First-principles data

rock-salt TiC in Fm-3m, +1% uniaxial strain along [110]; PET-OMat-S (machine-learned potential); lowest zone-center optical phonon frequency (negative if imaginary): 454.5 cm^-1